First-principles data

## IrPt in P4/mmm
LDA (VWN) results
remark: doubtful: it includes the strain energy of another functional's geometry
mixing energy relative to Pt and Ir in the Fm-3m structure: 111.8 meV atom⁻¹